DFT results

* Rb2MnF6 in Fm-3m, +0.8% biaxial strain in the (111) plane: AM05 largest local spin magnetic moment μ_spin 2.628 μB, strain energy per atom 0.141 meV atom⁻¹, half-trace of the in-plane stress tensor (compression negative) 0.152 GPa
* trigonal CoF6NaV in P321: PBE+U largest local spin magnetic moment μ_spin 2.810 μB